DFT results

Li2NbBiO6 in R3, no. 146, +1.2% isotropic strain within the (0001) plane
functional: MACE-MPA-0 (machine-learned potential)
volume: 13 Å³/atom